First-principles data

compound, space group, theory, remark, energy relative to the P4/nmm phase [meV atom⁻¹]
LaSF, "P6_3/mmc, No. 194", LDA (VWN), doubtful: it includes the strain energy of another functional's geometry, 30.63
LuSeF, "P-6m2, No. 187", rev-vdW-DF2, -, 16.78